Calculated properties

Compound  Space group  System  Method  Remark  Result
CO2* -> CO* + O* on RhSi(011) with the MnP structure, Si-terminated, in the b < a < c setting  -  -  rev-vdW-DF2  not checked against measurements  reaction energy (each species adsorbed separately) 0.40 eV
fcc Cu(100) with a Ti coverage of 7.8 atoms/nm², randomly deposited and annealed  -  configurational average (2 samples), supercell area A = 102 Å²  r²SCAN  the added atoms have clustered  mean Cu-Ti bond length between added atoms and the substrate 2.68 Å
beta-Si3N4  P63/m  interstitial O next to interstitial O, charge 0, C1 symmetry, local vibrational mode: the 2nd highest of 2 found about its light atoms, in a phonon gap  r²SCAN  its lab check passed, but had no case like this; further local modes may be missing; may lie within the host's longitudinal optical band  isotope shift of the harmonic wavenumber (¹⁵N in place of ¹⁴N at the defect's N) -8.0 cm-1
aqueous cleavage of the Hf-O bond of HfF3-OSi(OH)3 (a cluster model of a silicate of Hf) by water  -  hydrolysis in pure H₂O, 3 explicit waters in addition to the reactants  ωB97M-V/SMD//B3LYP-D4  this method missed its lab check; includes the metal's uptake of water; the metal may hold too few waters; forms with a further bridge, which can be much lower, were left out  electronic energy of the reactant complex relative to the separated reactants -154.0 kJ/mol; electronic energy of the product complex relative to the separated reactants -124.5 kJ/mol
amorphous InGaZnO4  -  O atom (neighbours Ga at 1.89 Å (which has 4 O), Ga at 1.92 Å (4 O), In at 2.20 Å (5 O), Zn at 2.20 Å (5 O); 2.54 Å from the defect) at an O vacancy (charge +2; the missing O was bonded to 3 In and 1 Ga; nearest metals Ga at 2.2 Å, In at 2.2 Å, In at 2.3 Å, In at 2.6 Å and Ga at 3.4 Å)  r²SCAN  not checked against measurements; a learned potential made the glass; without the cell's charged background, about 0.2 eV higher per unit of positive charge; with the core hole its sign may differ  initial-state O 1s binding-energy shift (relative to its element's mean in the defect-free film) 1.29 eV; initial-state O 1s binding-energy shift (relative to the same atom without the defect) 0.76 eV
wurtzite ZnO  P63mc  Mg on Zn's site next to a vacancy of Zn, in the lowest form on its migration path  GGA-PBEsol  a rival form or path lies close; not checked against measurements  relaxation volume (charge -2, Fermi level at the valence band top) 0.3 Å³; relaxation volume (charge -2, Fermi level at the conduction band bottom) -2.9 Å³
one N atom replacing one O atom in amorphous In-Zn oxide (In:Zn atomic ratio 5:1)  -  O site, original bond lengths 1.90 Å (Zn), 2.09 Å (In), 2.22 Å (In)  HSE06  a learned potential made the glass; not checked against measurements, and a related check on crystals missed; one site in one model  reaction energy of filling the O vacancy (negative if favourable) (from ½N2, charge 0 when empty and -1 when filled, Fermi level at the conduction band minimum) 0.43 eV; reaction energy of filling the O vacancy (negative if favourable) (from ½N2, charge +2 when empty and -1 when filled, Fermi level at the conduction band minimum) 3.44 eV
amorphous Al2O3 with 7.2 OH/nm²  -  band of the symmetric Al-O stretch of OH bonded to two Al (mixed with the skeletal bend at Al bonded to five O; one mode per cell), slab model with a cell area of 1.1 nm²  r²SCAN+rVV10  not checked against measurements; one small patch, and a learned potential made the glass; less sure, as it couples to atoms that were held  infrared intensity (per cell, field normal to the surface) 11 km/mol
non-crystalline SiOCN with 11 atom % H (represented by Si40O40N18C10H14)  -  reaction Si-O + H2 → Si-H + H-O of one molecule with one Si-O bond, one representative 1.63 Å bond in a 126° Si–O–Si linkage, with 2 O, 1 N and 1 C ligands on the attacked Si and 2 Si on the leaving O  r²SCAN+rVV10  this method missed its lab check on reaction energies; the glass is a bond-switching model; the attacked bond doesn't fully break  reaction energy (from the free gas and the empty glass, negative if favourable) 2.09 eV
unsupported 6-cation-layer Hf0.5Zr0.5O2 (-111) slab cleaved from the monoclinic P21/c phase  -  bare, with alternating planes of hafnium and zirconium  one-shot HSE06 on r²SCAN+rVV10 orbitals and geometries  not checked against measurements; the k-mesh can miss a band edge  electron affinity (from the bulk band edge, mean of both faces) 2.50 eV
gas-phase reaction SiCl3(CH2CH2CH3) + Si(NH2)4 → Si(NH2)3(NHSiCl2(CH2CH2CH3)) + HCl  -  second reactant: a molecular model of an amino group; surface modeled: silicon nitride  PW6B95-D3(BJ)//ωB97X-D3(BJ)  not checked against measurements  transition-state enthalpy at 298 K (relative to the separated reactants, singlet path, step 2 of 2) -4.8 kJ/mol
gas-phase reaction Si(CH3)2(N(CH3)2)2 + SiH3NHSiH3 → Si(CH3)2(N(CH3)2)(N(SiH3)2) + HN(CH3)2  -  second reactant: a molecular model of an imide bridge; surface modeled: silicon nitride  r²SCAN-D4//ωB97X-D3(BJ)  not checked against measurements  activation enthalpy at 298 K (from separated reactants, singlet path) 101.5 kJ/mol
(40-43) twin boundary in WC-type WC  -  -  LAK + Landauer transport  the same calculation in r2SCAN missed its lab check on pure metals' clean boundaries  specific resistance 7.00 fΩ m²; mean electron reflection probability 59.4 %; Landauer conductance per area 0.08486 ×10¹⁵ S/m²
dissociation of adsorbed CoH(PF3)2 into adsorbed Co(PF3)2 and H on the Co/Si-terminated CoSi(100) surface  -  -  r²SCAN+rVV10//rev-vdW-DF2  this method puts whole depositions too far uphill; a bond is so stretched that an adsorbate may be little more than its pieces; the energy of spin polarization is rev-vdW-DF2's; the slab's lower magnetic state isn't used  reaction energy (each species adsorbed separately) 0.13 eV
Tc + Ba system (two neutral atoms in free space)  -  lowest potential curve found, separated-atom asymptote set to zero  scalar-relativistic PBE0  not checked against measurements  interaction energy (0.35 Å apart) 8921.5 eV; interaction energy (0.4 Å apart) 6156.7 eV; interaction energy (0.45 Å apart) 4441.6 eV; interaction energy (0.5 Å apart) 3292.1 eV; interaction energy (0.6 Å apart) 1869.4 eV; interaction energy (0.7 Å apart) 1080.8 eV
Co(CO)3(NO) adsorbed on the clean TiN(100) surface  -  non-dissociative adsorption, θ = 0.86 nm⁻²  rev-vdW-DF2  partly dissociated, with a bond stretched by over 18%  shortest bond from adsorbate N to surface Ti 1.91 Å
[In(NO3)(OH)(H2O)4]⁺ cation in water  -  octahedral, singlet, ligand bound by 1 O; ligand, in any protonation state: nitrate  B3LYP-D4/C-PCM with no outer waters  -  highest harmonic wavenumber 3803 cm-1
hydroxylated MgO(111), with 13.1 bridging OH per nm², after adsorbing 2.2 HF per nm²  -  0.92 nm² cell  r²SCAN+rVV10  a rebuilt layer, which a real surface needn't reach; from a provisional projection  mean H-O ICOHP (added H bonded to 1 O) -9.25 eV; mean H-O bond order ICOBI (added H bonded to 1 O) 0.80
the reaction CH2CHCCH* → CHCHCCH* + H* on Ru(10-15)  -  -  optB88-vdW//rev-vdW-DF2  the same calculation in rev-vdW-DF2 missed its lab check  activation barrier from the adsorbed reactant 0.56 eV; energy of the transition state relative to the gas-phase reactant -3.38 eV
Ca-doped polar orthorhombic Hf0.5Zr0.5O2 (Pca2₁) with Ca on 3.12% of cation sites and charge-compensating vacancies on 1.56% of O sites  -  cell and ions relaxed to zero stress, single Zr16Hf15CaO63 SQS cell, single-domain state, 1 along the long axis, 3 along P measured from the fluorite phase  GGA-PBEsol  not checked against measurements  elastic constant C44 82 GPa; elastic constant C55 80 GPa; elastic constant C66 114 GPa
bare Pt(111) surface  -  reaction Ru(dmbd)(CO)3 → C9H9O3Ru* + H* (by C-H scission; Ru(dmbd)(CO)3 = tricarbonyl(2,3-dimethylbutadiene)ruthenium), 1.07 nm² periodic slab model  r²SCAN+rVV10  not checked against measurements; its electronic state is in doubt  reaction energy (from the separated reactants to the adsorbed products) -3.24 eV
SiH3(NEt2) adsorbed on bare Mo(110)  -  non-dissociative adsorption, θ = 0.89 nm⁻²  r²SCAN+rVV10  at best metastable, as a reacted form is lower in r2SCAN+rVV10  net Bader charge on the adsorbate -0.68 e; work function change on adsorption -0.86 eV
gas-phase reaction WO2HBr → WO2 + HBr  -  -  PBE0-D3(BJ)  -  magnitude of the transition state's imaginary frequency 465 cm-1; W-H distance in the transition state (breaking bond) 2.804 Å; W-Br distance in the transition state (breaking bond) 2.707 Å; Br-H distance in the transition state (forming bond) 1.449 Å
formation of RhH2(NH2)(CO)3 from RhH(CO)3 and NH3 by gas-phase oxidative addition  -  -  transition-state theory with Eckart tunneling on ωB97M-V//ωB97X-D3(BJ)  this method missed its lab check on rates; may be far slower at low pressure  log10 of the reaction probability per collision (100 °C, high-pressure limit) -25.0; log10 of the reaction probability per collision (200 °C, high-pressure limit) -20.6; log10 of the reaction probability per collision (300 °C, high-pressure limit) -17.7; log10 of the reaction probability per collision (400 °C, high-pressure limit) -15.6